Sc₂V₂O₇ in Fd-3m, No. 227 / r2SCAN+U / magnetization M 0.18 μB/atom
FeZrTaO₆ in P4₂nm, No. 102 / r2SCAN+U / magnetization M 0.00 μB/atom